Relaxed structures from a DFT study of Al on Sn's site in Zn2SnO4 (P4122)

They can include metastable forms and reference structures, such as a clean host or a free molecule. Learned potentials proposed many of the starting structures, and made any amorphous part.

A periodic cell (AlO64Sn15Zn32, charge -1), relaxed in r2SCAN with forces of up to 0.17 eV/Å left:
112
Lattice="6.133 6.133 -8.6148 6.133 -6.133 -8.6148 -6.133 6.133 -8.6148" pbc="T T T"
Zn 4.749 6.134 -23.694
O 4.557 3.201 -21.622
O 4.561 6.069 -21.593
O 7.713 3.207 -21.456
Zn 6.136 4.765 -21.54
Zn 4.571 7.688 -20.46
O 2.94 4.572 -19.469
O 6.209 1.564 -19.356
Sn 7.573 3.066 -19.386
O 6.196 4.567 -19.435
O 9.076 1.581 -19.305
O 2.922 7.705 -19.302
O 2.968 1.573 -19.181
Zn 4.569 4.524 -18.281
O 7.686 0.073 -17.29
O 1.688 0.154 -17.253
Zn 6.045 1.372 -17.273
O 1.653 2.876 -17.285
O 7.712 2.932 -17.324
O 1.568 6.192 -17.28
O 1.576 9.07 -17.314
O 10.713 0.074 -17.175
O 4.443 0.156 -17.215
Zn 0.09 1.373 -17.192
Sn 9.199 1.439 -17.233
Al 3.065 1.453 -17.234
O 4.477 2.874 -17.184
O 4.563 6.192 -17.184
Zn 0.003 7.505 -17.23
Sn 3.066 7.574 -17.231
Zn 1.561 4.524 -16.186
Zn 7.671 4.564 -16.152
O 3.165 1.572 -15.286
Zn 4.667 0.016 -15.162
O 6.047 1.56 -15.151
O 9.323 1.581 -15.161
O 3.211 7.705 -15.162
O -0.077 1.565 -15.109
Sn 4.639 3.04 -15.142
Sn -1.44 3.066 -15.075
Zn -1.38 6.134 -15.074
Zn 4.752 6.117 -15.08
O -0.059 7.696 -15.131
Sn -1.427 9.201 -15.075
O 9.335 -1.581 -14.994
O 6.056 -1.549 -15.038
O 6.046 4.541 -15.036
O -0.064 4.568 -15.028
O 3.19 4.571 -14.998
O -0.051 10.704 -15.036
Zn 1.602 1.554 -14.064
Zn 7.649 1.56 -14.02
Zn 1.563 7.689 -14.003
O 4.563 -2.928 -13.012
O 4.565 -0.062 -12.995
O -1.582 3.207 -13.005
O 4.541 3.189 -13.038
O -1.575 6.078 -12.968
O 4.567 6.071 -12.971
Sn 3.071 -1.436 -12.93
Zn 6.135 -1.38 -12.924
Sn 9.196 -1.444 -12.919
O 1.575 -0.054 -12.881
O 7.699 -0.061 -12.879
Sn 3.071 4.691 -12.935
Zn 6.13 4.75 -12.925
Zn -0.003 4.764 -12.922
O 1.572 6.069 -12.872
O 7.723 -2.942 -12.813
O 1.577 3.2 -12.842
O 7.701 3.203 -12.838
Zn 4.574 1.554 -11.867
Zn -1.602 7.688 -11.788
O 2.936 -1.573 -10.858
O -3.202 4.539 -10.858
O 2.93 4.551 -10.859
O 6.218 -1.591 -10.813
Zn 1.38 0 -10.775
Zn 7.513 -0.016 -10.769
Sn 1.426 3.065 -10.772
Sn 7.563 3.064 -10.768
O 0.051 4.571 -10.813
O 6.207 4.581 -10.811
Zn 1.383 6.133 -10.771
O 6.216 -4.574 -10.701
Sn 7.623 -3.095 -10.711
O 0.058 1.561 -10.716
O 2.928 1.578 -10.688
O 6.189 1.559 -10.72
Zn 4.592 -1.568 -9.697
Zn 4.582 4.588 -9.691
Zn -1.583 4.657 -9.652
O 1.569 0.06 -8.666
O 1.576 2.931 -8.702
O 4.563 0.059 -8.567
Zn -0.004 1.371 -8.617
Sn 3.065 1.44 -8.618
O 4.555 -3.201 -8.525
O -1.576 2.938 -8.536
O 4.556 2.93 -8.531
Zn -4.552 4.657 -7.585
Zn 1.549 4.59 -7.544
O -0.058 1.56 -6.513
O 3.205 1.579 -6.548
Sn -1.431 3.066 -6.466
O 3.197 -1.574 -6.378
O -2.932 4.54 -6.378
Zn 1.559 1.554 -5.37
Sn 3.061 -1.436 -4.306
O 1.567 -0.062 -4.242
Zn -1.517 1.56 -3.219
Zn 1.461 0.015 -2.075

A periodic cell (AlO64Sn15Zn32, charge +1), relaxed in r2SCAN with forces of up to 0.17 eV/Å left:
112
Lattice="6.133 6.133 -8.6148 6.133 -6.133 -8.6148 -6.133 6.133 -8.6148" pbc="T T T"
Zn 4.772 6.136 -23.717
O 4.558 3.21 -21.626
O 4.574 6.078 -21.621
Zn 6.138 4.767 -21.541
O 7.712 3.198 -21.45
Zn 4.567 7.675 -20.464
O 2.94 4.573 -19.48
Sn 7.573 3.065 -19.395
O 6.199 4.565 -19.441
O 6.17 1.567 -19.269
O 9.07 1.579 -19.294
O 2.919 7.702 -19.304
O 2.964 1.613 -19.156
Zn 4.582 4.557 -18.314
O 7.641 0.104 -17.265
O 1.616 2.86 -17.284
O 7.725 2.954 -17.318
O 1.56 6.169 -17.288
O 1.585 9.039 -17.323
O 10.754 0.104 -17.198
Sn 9.197 1.431 -17.232
Zn 6.177 1.574 -17.203
Al 3.064 1.706 -17.232
O 4.514 2.86 -17.177
O 4.569 6.168 -17.175
Zn 0.001 7.502 -17.229
Sn 3.066 7.535 -17.229
Zn 1.546 4.559 -16.148
Zn 1.605 10.581 -16.078
O 3.17 1.612 -15.308
O 6.002 1.53 -15.185
O -0.039 1.567 -15.192
O 9.325 1.579 -15.168
O 3.21 7.701 -15.156
O 6.005 -1.504 -15.081
Zn 4.601 0.034 -15.07
Sn -1.442 3.065 -15.065
Sn 4.643 3.068 -15.086
Zn -1.376 6.147 -15.071
Zn 4.759 6.127 -15.069
O -0.05 7.706 -15.131
Sn -1.432 9.201 -15.08
O -0.04 10.706 -15.052
O 9.342 -1.566 -15.014
O 6.054 4.541 -15.039
O -0.07 4.566 -15.02
O 3.189 4.573 -14.985
O 3.212 -1.608 -14.942
Zn 1.596 1.562 -14.042
Zn 7.646 1.554 -14.028
Zn 1.563 7.677 -13.995
O 4.589 -2.93 -12.985
O 4.555 -0.051 -12.973
O -1.583 3.196 -13.01
O 4.545 3.205 -13.011
O -1.582 6.073 -12.958
O 4.571 6.075 -12.957
Sn 3.078 -1.448 -12.887
Zn 6.132 -1.365 -12.935
Sn 9.204 -1.425 -12.941
O 1.581 -0.058 -12.888
O 7.692 -0.059 -12.89
O 7.673 3.202 -12.862
Sn 3.062 4.705 -12.91
Zn -0.008 4.764 -12.92
Zn 6.131 4.768 -12.912
O 7.719 -2.927 -12.834
O 1.573 3.21 -12.836
O 1.557 6.076 -12.842
Zn 4.559 1.564 -11.839
Zn -1.594 7.695 -11.806
O -3.214 4.525 -10.905
Sn 7.618 -3.068 -10.757
O 2.927 -1.574 -10.837
O 6.208 -1.593 -10.809
Zn 1.372 0.014 -10.776
Zn 7.502 -0.006 -10.778
Sn 1.428 3.066 -10.769
Sn 7.554 3.057 -10.785
O 0.037 4.573 -10.794
O 2.92 4.567 -10.836
O 6.258 4.632 -10.767
O 6.26 -4.605 -10.662
O 0.047 1.572 -10.714
O 2.919 1.58 -10.684
O 6.183 1.563 -10.719
Zn 1.358 6.136 -10.747
Zn -1.608 4.449 -9.769
Zn 4.578 -1.528 -9.69
Zn 4.593 4.585 -9.692
O 1.567 0.076 -8.673
O 1.569 2.938 -8.7
Zn 6.086 -4.56 -8.644
O 4.563 0.074 -8.559
Zn -0.005 1.369 -8.616
Sn 3.066 1.453 -8.615
O -3.839 6.043 -8.602
O -2.298 6.044 -8.629
O 4.538 -3.179 -8.528
O -1.588 2.906 -8.524
O 4.561 2.939 -8.534
Zn 1.552 -1.526 -7.542
Zn 1.535 4.585 -7.542
O -0.053 1.563 -6.512
O 3.211 1.581 -6.547
O 3.203 -1.575 -6.396
Sn -1.425 3.056 -6.447
Zn 1.57 1.564 -5.392
Sn 3.053 -1.45 -4.346
O 1.576 -0.051 -4.258
Zn -1.517 1.554 -3.205
Zn 1.532 0.035 -2.162

A periodic cell (AlO64Sn15Zn32, atomic moments summing to 0.9 μB), relaxed in r2SCAN with forces of up to 0.12 eV/Å left:
112
Lattice="6.133 6.133 -8.6148 6.133 -6.133 -8.6148 -6.133 6.133 -8.6148" pbc="T T T"
O 6.082 4.574 -23.651
Zn 4.749 6.131 -23.688
O 4.556 3.205 -21.622
O 4.561 6.071 -21.594
O 7.714 3.205 -21.46
Zn 6.137 4.767 -21.539
Zn 4.572 7.685 -20.454
O 2.938 4.56 -19.466
Sn 7.57 3.065 -19.397
O 6.197 4.562 -19.435
O 6.198 1.56 -19.335
O 9.072 1.577 -19.299
O 2.919 7.709 -19.301
O 2.962 1.568 -19.173
Zn 4.575 4.537 -18.292
O 7.665 0.076 -17.282
Zn 6.055 1.402 -17.263
O 1.651 2.868 -17.284
O 7.695 2.913 -17.317
O 1.569 6.187 -17.283
O 1.58 9.075 -17.314
O 10.733 0.075 -17.184
O 1.693 0.167 -17.245
O 4.436 0.166 -17.223
Zn 0.074 1.405 -17.204
Sn 9.199 1.428 -17.232
Al 3.066 1.495 -17.233
O 4.479 2.868 -17.182
O 4.563 6.187 -17.181
Zn 0.002 7.501 -17.229
Sn 3.067 7.568 -17.231
Zn 1.555 4.537 -16.174
Zn 7.67 4.57 -16.15
O 3.167 1.569 -15.294
O 6.044 1.557 -15.163
O 9.326 1.577 -15.166
O 3.213 7.709 -15.162
Zn 4.659 0.016 -15.133
O -0.065 1.56 -15.131
Sn 4.643 3.039 -15.117
Sn -1.438 3.065 -15.067
Zn -1.381 6.132 -15.074
Zn 4.752 6.121 -15.08
O -0.059 7.694 -15.133
Sn -1.426 9.199 -15.076
O 3.201 -1.583 -14.999
O 9.337 -1.576 -14.998
O 6.047 -1.539 -15.043
O 6.044 4.538 -15.035
O -0.065 4.562 -15.028
O 3.192 4.56 -15
Zn 1.602 1.558 -14.052
Zn 7.649 1.557 -14.017
Zn 1.561 7.687 -14.008
O 4.56 -2.926 -13.01
O 4.563 -0.059 -12.991
O -1.582 3.204 -13.003
O 4.545 3.19 -13.028
O -1.576 6.081 -12.967
O 4.568 6.071 -12.972
Sn 3.067 -1.432 -12.925
Zn 6.134 -1.381 -12.926
Sn 9.194 -1.44 -12.922
O 1.575 -0.052 -12.881
O 7.697 -0.061 -12.878
Sn 3.071 4.692 -12.929
Zn 6.13 4.748 -12.923
Zn -0.005 4.766 -12.922
O 1.571 6.071 -12.871
O 7.72 -2.943 -12.823
O 1.576 3.204 -12.842
O 7.705 3.207 -12.841
Zn 4.572 1.552 -11.853
Zn -1.603 7.692 -11.798
O 2.935 -1.583 -10.852
O -3.202 4.55 -10.852
O 2.928 4.556 -10.853
O 6.219 -1.594 -10.814
Zn 1.38 -0.001 -10.774
Zn 7.513 -0.012 -10.77
Sn 1.427 3.064 -10.772
Sn 7.559 3.066 -10.769
O 0.053 4.573 -10.813
O 6.219 4.594 -10.806
Zn 1.384 6.131 -10.778
O 6.22 -4.577 -10.691
Sn 7.619 -3.093 -10.734
O 0.059 1.56 -10.714
O 2.925 1.576 -10.687
O 6.191 1.561 -10.716
Zn 4.594 -1.562 -9.699
Zn -1.568 4.635 -9.669
Zn 4.587 4.571 -9.697
O 1.567 0.053 -8.669
O 1.576 2.926 -8.703
O 4.564 0.054 -8.565
Zn -0.003 1.369 -8.618
Sn 3.065 1.432 -8.618
O 4.569 -3.219 -8.533
O -1.579 2.942 -8.536
O 4.556 2.925 -8.531
Zn -4.565 4.636 -7.569
Zn 1.544 4.573 -7.538
O -0.059 1.561 -6.517
O 3.209 1.577 -6.549
Sn -1.426 3.067 -6.466
O 3.197 -1.583 -6.383
Zn 1.561 1.552 -5.383
Sn 3.066 -1.432 -4.31
O 1.568 -0.06 -4.245
Zn -1.518 1.557 -3.221
Zn 1.472 0.016 -2.104

A periodic cell (AlO160Sn39Zn80, charge -1), relaxed in r2SCAN:
280
Lattice="6.133 12.266 -8.6148 6.133 12.266 8.6148 12.266 -6.133 -8.6148" pbc="T T T"
Zn 17.028 6.135 -15.078
O 18.327 7.7 -15.102
O 16.825 3.204 -13.01
O 16.829 6.069 -12.973
O 16.814 9.341 -13.002
Sn 15.333 4.694 -12.925
O 13.832 6.07 -12.872
Zn 18.402 10.886 -12.929
O 13.836 9.337 -12.835
O 19.976 9.33 -12.847
Zn 16.843 7.693 -11.853
O 15.191 4.553 -10.853
O 15.186 10.689 -10.851
Zn 13.645 -0.018 -10.758
Sn 13.7 3.059 -10.769
O 12.326 4.562 -10.823
Zn 13.644 6.132 -10.77
Sn 13.684 9.204 -10.764
Sn 19.831 9.193 -10.781
O 12.308 10.7 -10.808
O 18.457 10.697 -10.822
Zn 19.776 12.262 -10.77
Sn 13.759 -3.1 -10.701
O 12.328 1.559 -10.715
O 15.198 1.579 -10.685
O 12.322 7.692 -10.716
O 15.19 7.716 -10.687
O 18.454 7.696 -10.713
O 18.46 13.833 -10.716
O 21.329 13.842 -10.684
Zn 10.702 4.581 -9.699
Zn 16.84 4.575 -9.696
Zn 16.834 10.714 -9.697
Zn 10.678 10.789 -9.648
O 13.835 0.051 -8.658
O 13.847 2.921 -8.698
O 13.832 6.194 -8.669
O 7.711 9.072 -8.694
O 13.843 9.061 -8.695
O 13.8 12.332 -8.671
O 19.961 12.327 -8.667
Zn 12.162 13.63 -8.658
O 19.975 15.192 -8.699
Zn 12.367 -4.754 -8.566
O 10.7 0.06 -8.563
Zn 12.275 1.366 -8.611
Sn 15.339 1.419 -8.614
O 10.696 6.197 -8.566
O 16.832 6.193 -8.561
Zn 12.262 7.516 -8.615
Zn 18.401 7.51 -8.612
Sn 9.198 7.58 -8.617
Sn 15.333 7.569 -8.617
O 16.817 12.328 -8.559
O 7.821 12.414 -8.63
O 10.571 12.412 -8.593
Zn 18.387 13.643 -8.619
Sn 15.303 13.698 -8.606
Sn 21.466 13.7 -8.614
O 10.688 2.93 -8.534
O 10.688 9.072 -8.533
O 16.823 9.063 -8.53
O 16.811 15.191 -8.534
Zn 13.832 -1.621 -7.565
Zn 7.715 10.792 -7.571
Zn 7.684 4.573 -7.544
Zn 13.825 4.57 -7.544
Zn 13.806 10.72 -7.539
Zn 19.954 10.703 -7.54
Zn 19.957 16.841 -7.543
O 9.299 13.836 -6.668
O 9.337 -4.553 -6.549
Sn 10.834 -3.063 -6.46
Zn 10.892 -0.003 -6.463
O 9.338 1.578 -6.548
O 12.206 1.569 -6.513
O 15.476 1.58 -6.544
Sn 10.832 3.067 -6.464
Zn 10.889 6.135 -6.464
Zn 17.028 6.135 -6.457
O 6.074 7.693 -6.515
O 9.346 7.703 -6.544
O 12.209 7.701 -6.514
O 15.475 7.707 -6.547
O 18.346 7.702 -6.509
Sn 4.712 9.205 -6.467
Sn 10.833 9.205 -6.464
Sn 16.968 9.199 -6.457
Zn 10.785 12.281 -6.547
Zn 17.024 12.263 -6.456
O 12.179 13.818 -6.533
O 15.463 13.841 -6.539
O 18.337 13.832 -6.516
O 21.608 13.847 -6.545
Sn 10.776 15.298 -6.525
Sn 16.958 15.328 -6.467
Zn 17.02 18.397 -6.462
O 9.332 -1.577 -6.378
O 12.209 -1.565 -6.411
O 9.336 4.554 -6.38
O 12.208 4.568 -6.411
O 15.474 4.555 -6.377
O 6.085 10.703 -6.418
O 9.329 10.669 -6.371
O 12.183 10.721 -6.424
O 15.468 10.686 -6.379
O 18.343 10.696 -6.399
O 12.18 16.802 -6.431
O 15.465 16.819 -6.382
O 18.337 16.829 -6.411
O 21.606 16.819 -6.38
Zn 7.689 1.553 -5.386
Zn 13.831 1.55 -5.391
Zn 7.697 7.689 -5.392
Zn 13.831 7.689 -5.388
Zn 7.742 13.816 -5.449
Zn 13.779 13.819 -5.413
Zn 19.96 13.811 -5.388
Zn 19.963 19.955 -5.391
O 10.698 -0.061 -4.36
O 4.553 3.195 -4.38
O 10.69 3.208 -4.393
O 16.826 3.207 -4.387
O 4.565 6.07 -4.364
O 10.701 6.071 -4.361
O 16.834 6.077 -4.358
O 10.692 9.338 -4.39
O 16.821 9.333 -4.389
O 10.688 12.213 -4.377
O 16.847 12.194 -4.354
O 10.672 15.456 -4.425
O 16.82 15.472 -4.394
O 10.702 18.329 -4.359
O 16.826 18.336 -4.36
Zn 6.119 -1.367 -4.293
Sn 9.195 -1.435 -4.308
O 7.696 -0.062 -4.254
O 13.834 -0.06 -4.25
Sn 9.195 4.7 -4.308
Sn 15.339 4.701 -4.305
Zn 6.128 4.751 -4.299
Zn 12.268 4.756 -4.308
O 7.697 6.074 -4.254
O 13.834 6.072 -4.255
Sn 9.2 10.835 -4.31
Sn 15.335 10.833 -4.308
Zn 6.141 10.896 -4.319
Zn 12.259 10.916 -4.335
Zn 18.411 10.853 -4.278
O 7.702 12.213 -4.261
O 13.837 12.21 -4.256
O 19.964 12.199 -4.252
Sn 9.198 16.955 -4.319
Zn 12.253 16.981 -4.338
Sn 15.323 16.962 -4.313
Zn 18.397 17.021 -4.308
O 13.817 18.326 -4.264
O 7.714 3.203 -4.228
O 13.849 3.204 -4.225
O 7.712 9.335 -4.224
O 13.843 9.341 -4.229
O 19.991 9.323 -4.186
O 13.842 15.461 -4.229
O 19.977 15.466 -4.225
Zn 10.707 13.829 -3.252
Zn 4.518 1.548 -3.167
Zn 10.706 1.559 -3.232
Zn 4.578 7.688 -3.234
Zn 10.715 7.696 -3.237
Zn 16.891 7.69 -3.209
Zn 16.846 13.822 -3.238
Zn 10.712 19.952 -3.238
Zn 16.837 19.96 -3.232
Sn 7.561 3.061 -2.156
Sn 13.704 3.066 -2.155
O 2.939 4.571 -2.227
O 6.19 4.563 -2.201
O 9.061 4.554 -2.24
O 12.331 4.568 -2.206
O 15.201 4.554 -2.234
Zn 7.503 6.126 -2.15
Zn 13.655 6.135 -2.153
Sn 7.567 9.199 -2.157
Sn 13.704 9.199 -2.159
O 6.193 10.7 -2.21
O 9.061 10.688 -2.237
O 12.327 10.698 -2.216
O 15.198 10.689 -2.237
O 18.487 10.67 -2.184
Zn 7.511 12.268 -2.162
Zn 13.64 12.264 -2.158
Sn 13.695 15.326 -2.16
O 9.059 16.818 -2.243
O 12.319 16.824 -2.216
O 15.189 16.817 -2.242
Zn 13.633 18.394 -2.161
Zn 7.499 -0.004 -2.15
O 6.199 1.561 -2.123
O 9.063 1.577 -2.068
O 6.194 7.699 -2.1
O 9.064 7.71 -2.072
O 12.331 7.697 -2.102
O 15.206 7.713 -2.078
O 18.484 7.689 -2.079
O 9.063 13.842 -2.07
O 12.319 13.829 -2.103
O 15.196 13.843 -2.074
O 12.323 19.965 -2.098
O 15.187 19.966 -2.074
Sn 13.699 21.468 -2.15
O 2.964 1.569 -1.943
Zn 10.705 4.574 -1.082
Zn 16.86 4.59 -1.073
Zn 10.709 10.712 -1.085
Zn 16.86 10.7 -1.077
Zn 10.703 16.841 -1.084
Zn 4.57 4.512 -1.04
O 7.703 2.931 -0.091
O 7.706 6.192 -0.052
O 13.853 6.195 -0.055
O 7.713 9.059 -0.086
O 13.851 9.056 -0.088
O 7.699 12.324 -0.057
O 13.831 12.326 -0.057
O 7.709 15.194 -0.091
O 13.843 15.192 -0.089
O 13.834 18.46 -0.055
Al 3.064 1.441 0.002
O 1.661 2.867 -0.045
O 4.472 2.864 0.049
O 4.574 6.184 0.048
Zn 6.134 7.502 0
Zn 12.281 7.507 0.002
Sn 9.205 7.565 -0.003
Sn 15.364 7.57 -0.012
Zn 12.263 13.643 -0.001
Sn 9.198 13.7 0.001
Sn 15.334 13.698 -0.005
Zn 12.268 19.778 0.001
O 10.708 6.193 0.051
O 16.866 6.204 0.058
O 4.557 9.06 0.085
O 10.692 9.062 0.083
O 16.829 9.071 0.091
O 10.698 12.324 0.055
O 10.686 15.196 0.09
O 10.699 18.456 0.053
O 10.688 21.328 0.08
Zn 7.673 4.563 1.07
Zn 7.687 10.706 1.074
Zn 13.819 10.703 1.069
Zn 4.753 6.115 2.147
O 6.073 7.692 2.101
O 9.341 7.709 2.068
O 12.207 7.697 2.1
O 9.333 13.841 2.071
O 12.206 13.83 2.097
O 3.196 4.569 2.232
Sn 4.707 9.199 2.157
Sn 10.834 9.202 2.154
O 6.078 10.701 2.216
O 9.335 10.685 2.238
O 12.207 10.701 2.209
Zn 10.884 12.267 2.162
Sn 10.828 15.327 2.167
O 9.332 16.816 2.245
O 12.204 16.827 2.21
Zn 10.884 18.394 2.157
Zn 7.691 7.685 3.228
Zn 7.693 13.826 3.261
O 10.686 9.336 4.221
Sn 9.195 10.832 4.311
Zn 6.141 10.911 4.339
O 10.691 12.213 4.261
Sn 9.2 16.955 4.323
O 7.707 9.332 4.391
O 7.708 12.211 4.385
O 6.214 10.717 6.426
O 9.068 10.668 6.374
Zn 7.602 12.277 6.553

A periodic cell (AlO160Sn39Zn80, charge +1), relaxed in r2SCAN:
280
Lattice="6.133 12.266 -8.6148 6.133 12.266 8.6148 12.266 -6.133 -8.6148" pbc="T T T"
O 18.358 7.708 -15.181
Zn 17.036 6.143 -15.087
O 16.837 3.217 -13.019
O 16.842 6.079 -12.992
O 16.809 9.338 -12.993
Sn 15.339 4.705 -12.93
O 13.837 6.078 -12.871
O 19.974 9.329 -12.852
Zn 18.393 10.895 -12.918
O 13.83 9.351 -12.825
Zn 16.837 7.683 -11.839
O 15.198 4.557 -10.86
Zn 13.642 -0.001 -10.769
Sn 13.705 3.065 -10.774
O 12.329 4.566 -10.828
Zn 13.645 6.133 -10.77
Sn 13.692 9.203 -10.755
Sn 19.827 9.192 -10.778
O 12.304 10.71 -10.788
O 15.175 10.7 -10.839
O 18.454 10.697 -10.825
Zn 19.772 12.264 -10.766
O 12.329 1.564 -10.719
O 15.2 1.579 -10.686
O 12.319 7.704 -10.711
O 15.188 7.717 -10.681
O 18.452 7.695 -10.715
O 18.458 13.835 -10.712
O 21.327 13.84 -10.687
Zn 10.655 10.588 -9.773
Zn 10.707 4.571 -9.703
Zn 16.839 4.577 -9.694
Zn 16.839 10.703 -9.695
O 13.834 0.05 -8.669
O 13.849 2.923 -8.701
O 13.836 6.191 -8.668
O 7.721 9.048 -8.704
O 13.843 9.068 -8.688
O 19.965 12.326 -8.667
O 19.979 15.19 -8.698
Zn 12.22 -4.556 -8.632
O 10.7 0.065 -8.562
Zn 12.27 1.377 -8.615
Sn 15.338 1.427 -8.615
O 10.705 6.184 -8.561
O 16.832 6.192 -8.561
Sn 9.2 7.546 -8.619
Zn 12.272 7.501 -8.612
Zn 18.399 7.509 -8.613
Sn 15.335 7.567 -8.609
O 8.426 12.177 -8.602
O 9.968 12.177 -8.625
O 16.819 12.319 -8.56
O 13.765 12.372 -8.65
Zn 18.399 13.639 -8.616
Sn 15.333 13.699 -8.614
Sn 21.468 13.699 -8.619
Zn 12.317 13.838 -8.588
O 10.687 2.929 -8.536
O 10.68 9.05 -8.527
O 16.821 9.062 -8.529
O 16.82 15.19 -8.536
Zn 13.809 -1.567 -7.541
Zn 7.685 4.565 -7.543
Zn 13.83 4.57 -7.539
Zn 7.743 10.585 -7.455
Zn 13.803 10.728 -7.535
Zn 19.953 10.702 -7.544
Zn 19.956 16.834 -7.541
O 9.305 13.876 -6.694
O 12.14 13.795 -6.568
O 9.343 -4.552 -6.545
Zn 10.885 0.005 -6.46
O 9.34 1.578 -6.549
O 12.208 1.566 -6.515
O 15.478 1.582 -6.543
Sn 10.837 3.068 -6.467
Zn 10.895 6.132 -6.46
Zn 17.028 6.133 -6.459
O 6.082 7.707 -6.52
O 9.342 7.713 -6.545
O 12.215 7.707 -6.514
O 15.478 7.706 -6.54
O 18.341 7.701 -6.512
Sn 4.706 9.206 -6.473
Sn 10.841 9.198 -6.453
Sn 16.965 9.198 -6.457
O 12.135 10.77 -6.471
Zn 17.023 12.263 -6.458
O 15.455 13.847 -6.549
O 18.334 13.829 -6.516
O 21.611 13.849 -6.547
Sn 10.777 15.331 -6.479
Sn 16.963 15.331 -6.464
Zn 17.027 18.4 -6.462
Sn 10.819 -3.058 -6.436
O 9.326 -1.575 -6.365
O 12.199 -1.568 -6.405
O 9.338 4.554 -6.381
O 12.212 4.568 -6.407
O 15.48 4.558 -6.371
O 6.095 10.712 -6.44
O 15.462 10.686 -6.38
O 18.34 10.697 -6.402
Zn 10.728 12.304 -6.449
O 12.186 16.802 -6.43
O 15.474 16.825 -6.379
O 18.341 16.829 -6.409
O 21.619 16.834 -6.39
O 9.345 10.663 -6.325
Zn 7.695 1.55 -5.394
Zn 13.829 1.558 -5.39
Zn 7.696 7.682 -5.383
Zn 13.836 7.686 -5.385
Zn 7.73 13.823 -5.432
Zn 13.79 13.818 -5.413
Zn 19.96 13.816 -5.391
Zn 19.957 19.964 -5.377
O 10.693 -0.056 -4.357
O 4.551 3.196 -4.377
O 10.688 3.209 -4.394
O 16.84 3.215 -4.378
O 4.569 6.076 -4.365
O 10.705 6.074 -4.364
O 10.712 9.341 -4.38
O 16.826 9.335 -4.38
O 10.681 12.221 -4.363
O 16.837 12.198 -4.358
O 10.67 15.457 -4.411
O 16.819 15.471 -4.395
O 10.698 18.33 -4.365
O 16.831 18.335 -4.364
Zn 6.119 -1.364 -4.303
Sn 9.188 -1.42 -4.296
O 13.826 -0.057 -4.253
Sn 9.201 4.704 -4.314
Sn 15.345 4.703 -4.3
Zn 6.132 4.756 -4.308
Zn 12.274 4.755 -4.307
O 7.699 6.071 -4.252
O 16.849 6.078 -4.343
Sn 9.205 10.821 -4.267
Sn 15.328 10.835 -4.312
Zn 6.141 10.895 -4.309
Zn 12.259 10.911 -4.331
Zn 18.403 10.874 -4.299
O 7.71 12.21 -4.272
O 13.822 12.209 -4.274
O 19.964 12.199 -4.251
Sn 9.189 16.965 -4.311
Zn 12.259 17.007 -4.319
Sn 15.328 16.962 -4.312
Zn 18.402 17.022 -4.31
O 13.824 18.332 -4.263
O 7.684 -0.051 -4.231
O 7.711 3.198 -4.228
O 13.856 3.207 -4.222
O 13.843 6.075 -4.249
O 7.713 9.335 -4.218
O 13.834 9.347 -4.237
O 19.99 9.322 -4.204
O 13.83 15.463 -4.241
O 19.988 15.471 -4.233
Zn 4.531 1.556 -3.179
Zn 10.716 1.566 -3.236
Zn 4.579 7.698 -3.239
Zn 10.718 7.687 -3.228
Zn 16.881 7.688 -3.209
Zn 10.699 13.832 -3.221
Zn 16.844 13.826 -3.238
Zn 10.703 19.954 -3.24
Zn 16.842 19.952 -3.241
Sn 7.574 3.067 -2.171
Sn 13.707 3.068 -2.154
O 2.941 4.567 -2.228
O 6.198 4.56 -2.206
O 9.065 4.552 -2.244
O 12.335 4.569 -2.207
O 15.211 4.557 -2.228
Zn 7.514 6.133 -2.154
Zn 13.66 6.133 -2.155
Sn 13.701 9.202 -2.163
O 6.193 10.701 -2.21
O 9.059 10.686 -2.215
O 12.325 10.701 -2.217
O 15.189 10.697 -2.245
O 18.477 10.669 -2.185
Zn 7.505 12.268 -2.155
Zn 13.638 12.267 -2.159
Sn 13.693 15.326 -2.164
O 9.054 16.817 -2.242
O 12.318 16.826 -2.218
O 15.187 16.816 -2.245
Zn 13.632 18.391 -2.163
Sn 13.693 21.46 -2.164
Zn 7.495 0.006 -2.132
O 9.056 1.574 -2.068
O 6.19 7.694 -2.099
O 9.064 7.713 -2.072
O 12.339 7.694 -2.1
O 15.217 7.724 -2.068
Sn 7.558 9.195 -2.148
Sn 19.885 9.197 -2.135
O 9.054 13.84 -2.071
O 12.32 13.829 -2.105
O 15.192 13.842 -2.079
O 12.32 19.969 -2.104
O 15.192 19.976 -2.075
O 6.168 1.568 -2.039
O 18.522 7.663 -2.043
O 2.957 1.609 -1.918
Zn 4.589 4.565 -1.074
Zn 10.711 4.577 -1.083
Zn 16.865 4.6 -1.073
Zn 10.722 10.71 -1.069
Zn 16.832 10.733 -1.093
Zn 10.702 16.84 -1.082
O 7.73 2.964 -0.088
O 7.703 6.199 -0.055
O 13.855 6.187 -0.055
O 7.711 9.056 -0.082
O 13.847 9.06 -0.087
O 7.698 12.327 -0.054
O 13.832 12.326 -0.058
O 7.707 15.193 -0.089
O 13.84 15.192 -0.092
O 13.828 18.449 -0.061
Al 3.066 1.696 0.001
O 1.619 2.856 -0.048
O 16.904 6.245 0.041
Zn 6.132 7.509 0.001
Zn 12.275 7.501 -0.003
Sn 9.207 7.568 -0.003
Sn 15.336 7.572 -0.002
Zn 12.265 13.645 -0.001
Sn 9.2 13.7 -0.001
Sn 15.331 13.702 -0.007
Zn 12.265 19.769 -0.004
O 4.512 2.855 0.051
O 4.57 6.179 0.056
O 10.706 6.191 0.052
O 4.559 9.06 0.086
O 10.699 9.058 0.08
O 16.802 9.102 0.095
O 10.702 12.328 0.053
O 10.685 15.196 0.087
O 10.701 18.458 0.052
O 10.692 21.335 0.076
Zn 7.697 4.606 1.091
Zn 7.681 10.706 1.064
Zn 13.82 10.71 1.07
O 6.075 7.694 2.1
O 9.348 7.713 2.068
O 12.218 7.698 2.096
Sn 10.847 9.199 2.146
O 9.341 13.839 2.069
O 12.21 13.833 2.099
O 3.189 4.568 2.228
Zn 4.756 6.134 2.154
Sn 4.71 9.203 2.159
O 6.081 10.705 2.217
O 9.343 10.685 2.215
O 12.209 10.706 2.211
Zn 10.893 12.273 2.155
Sn 10.832 15.328 2.161
O 9.335 16.816 2.241
O 12.204 16.831 2.211
Zn 10.892 18.401 2.152
Zn 7.697 7.684 3.219
Zn 7.697 13.826 3.218
O 10.69 9.337 4.216
Sn 9.193 10.821 4.266
Zn 6.141 10.907 4.334
O 10.686 12.213 4.273
Sn 9.204 16.965 4.309
O 7.692 9.339 4.378
O 7.717 12.221 4.366
O 9.055 10.663 6.325
O 6.266 10.767 6.474
Zn 7.662 12.302 6.453
